Computed values

orthorhombic DyNiSi [Pnma]; r²SCAN; states at Fermi level: 0.575 per eV per atom
TiTe3 [P21/m]; rev-vdW-DF2; states at Fermi level: 0.397 per eV per atom
tetragonal LiSrHfPd [P4/nmm]; r²SCAN; states at Fermi level: 0.452 per eV per atom
tetragonal TiNb3Cu2 [P4mm]; r²SCAN; states at Fermi level: 0.833 per eV per atom